Calculated properties

Formula	Symmetry	Functional	ħω_ph at 50% of cumulative ρ(77 K) [meV]
platinum boride PtB	P-3m1, No. 164	DFT (r2SCAN)	8.9
rock-salt TmBi	-	DFT (r2SCAN)	14
intermetallic Y2NiCu	Amm2, No. 38	DFT (r2SCAN)	12
zirconium oxide Zr3O	P6322, No. 182	DFT (r2SCAN)	14
barium strontium aluminum germanide BaSrAl2Ge2	P-3m1, No. 164	DFT (r2SCAN)	6.0
Ti4GeSi7	P-1	DFT (PBEsol)	23
yttrium hafnium nitride Y2HfN3	P-3m1, No. 164	DFT (r2SCAN)	19
cobalt aluminum silicide Co3Al3Si4	Im-3m, No. 229	DFT (r2SCAN)	15
tin niobium sulfide SnNb3S6	P6322, No. 182	DFT (r2SCAN)	19
bismuth copper selenide BiCu3Se4	I-42m, No. 121	PBEsol+SOC	6.0
strontium silver germanide SrAg2Ge2	I4/mmm, No. 139	DFT (r2SCAN)	10
niobium gallium carbide Nb3GaC	Cmcm, No. 63	DFT (r2SCAN)	18
D03 Ta3W	Fm-3m, No. 225	DFT (r2SCAN)	15
intermetallic La3Mg3In8	Immm, No. 71	DFT (r2SCAN)	8.7
Ni3N	P6322	DFT (r2SCAN)	17
hcp Al	-	DFT (r2SCAN)	19